First-principles data

Calculations on HfRh2Fe (space group P4/mmm, no. 123) with HSE06 (remark: not the ground state) yield a formation energy of -0.89 eV per atom. Calculations on SrNiAu2 (space group R3m, no. 160) with PBEsol yield a formation energy of -0.32 eV per atom. Calculations on In4BAs2PSb2 (space group Cm, no. 8) with PBEsol yield a formation energy of 0.01 eV per atom. With HSE06, we obtain for SrScAg5 (space group I-4m2, no. 119) a formation energy of -0.15 eV per atom. With TM, we obtain for Ba3SiO5 (space group P-43m) a formation energy of -2.93 eV per atom. Calculations on TiWN (space group Imma, no. 74) with r²SCAN yield a formation energy of -0.85 eV per atom. With PBEsol, we obtain for MgZn6O7 (space group R3m) a formation energy of -1.63 eV per atom. With r²SCAN, we obtain for Ti2WAl (space group P4/mmm, no. 123) a formation energy of -0.30 eV per atom. With r²SCAN, we obtain for Ga3Al2N4Sb (space group R3m) a formation energy of -0.78 eV per atom. Calculations on ZrNiCuAl (space group P-6m2, no. 187) with r²SCAN yield a formation energy of -0.52 eV per atom. Calculations on Ir2CuGa (space group Fm-3m, no. 225) with PBEsol yield a formation energy of -0.12 eV per atom. With PBEsol, we obtain for ScBiAs2O8 (space group Pnc2) a formation energy of -1.78 eV per atom. Calculations on ordered ScSb0.2P0.8 (space group Immm, no. 71) with AM05 (remark: doubtful: it includes the strain energy of another functional's geometry) yield a formation energy of -1.34 eV per atom. With r²SCAN, we obtain for Pt5AuIn2 (space group I4/mmm, no. 139) a formation energy of -0.40 eV per atom. Calculations on BaPtS (space group P63/mmc, no. 194) with PBEsol yield a formation energy of -1.17 eV per atom. Calculations on NaLaOsH6 (space group F-43m) with PET-MAD-S 1.6 (machine-learned potential) yield a formation energy of -0.56 eV per atom. Calculations on ordered SrSe0.75S0.25 (space group Pm-3m, no. 221) with r²SCAN yield a formation energy of -2.39 eV per atom. Calculations on WSi5C6 (space group P3m1, no. 156) with PET-MAD-S 1.6 (machine-learned potential) yield a formation energy of -0.15 eV per atom. Calculations on ordered PbS0.6Te0.4 (space group I-4m2, no. 119) with rVV10 yield a formation energy of -0.35 eV per atom. Calculations on BaMg3O4 (space group Pm-3m, no. 221) with PBEsol yield a formation energy of -2.15 eV per atom. Calculations on LiTi2IO6 (space group R3, no. 146) with WC (remark: doubtful: it includes the strain energy of another functional's geometry) yield a formation energy of -2.15 eV per atom. Calculations on Hf2ZrSSe5 (space group Cm, no. 8) with rVV10 yield a formation energy of -1.36 eV per atom. With MACE-MPA-0 (machine-learned potential), we obtain for BaLu2Se3 (space group P-3m1, no. 164) a formation energy of -1.75 eV per atom. With PBEsol, we obtain for AgIn2SbTe2 (space group I-4m2, no. 119) a formation energy of -0.16 eV per atom. With rVV10, we obtain for Zr2SnSSe5 (space group P3m1, no. 156) a formation energy of -1.04 eV per atom. With MS2, we obtain for BaSrPdAg (space group F-43m, no. 216) a formation energy of -0.26 eV per atom. Calculations on AgAuAl2Se4 (space group I-4, no. 82) with SCAN+rVV10 (remark: doubtful: it includes the strain energy of another functional's geometry) yield a formation energy of -0.60 eV per atom. Calculations on Hf2TiSb (space group P4/mmm, no. 123) with rVV10 yield a formation energy of -0.21 eV per atom. With MACE-MPA-0 (machine-learned potential), we obtain for Cr5Ru3 (space group P4/mmm) a formation energy of 0.12 eV per atom. Calculations on IrAgCuAl (space group F-43m, no. 216) with LDA yield a formation energy of -0.24 eV per atom. Calculations on TiMoCN (space group P-6, no. 174) with MACE-MPA-0 (machine-learned potential) yield a formation energy of -0.44 eV per atom. With r²SCAN, we obtain for CaGaAlTe4 (space group P4/nbm, no. 125) a formation energy of -0.87 eV per atom.